With r2SCAN meta-GGA, we obtain for a (111)-oriented surface of orthorhombic CoMnB in Fmmm a surface energy of 2.27 J/m².

Calculations on a (100)-oriented surface of zircon-type cerium(IV) silicate with r2SCAN meta-GGA yield a surface energy of 0.78 J/m².

With r2SCAN meta-GGA, we obtain for the (021) surface of Mn8Si2B3 in Pmmn a surface energy of 2.21 J/m².

With r2SCAN meta-GGA, we obtain for a (100)-oriented surface of monoclinic RhAgS2 in P2_1/m a surface energy of 0.61 J/m².